When BaMnCuP2 (P4/nmm, no. 129) is calculated with r²SCAN, the largest atomic moment is 3.65 μB, the magnetisation is 0.00 T, the size of the spin polarisation at Fermi level is 0.0 % and the lead of parallel spins over the best other order is -426 meV per magnetic atom.

When LaMgBeH7 (P1) is calculated with r²SCAN, the calculated band gap is 3.1 eV.

We ran GGA-PBE on NaMoO3 (Pm-3m, no. 221) and found that its shear modulus is 102 GPa and its Young's modulus is 261 GPa.

When ytterbium orthovanadate (P4/nbm, no. 125) is calculated with r²SCAN, the largest atomic moment is 0.94 μB.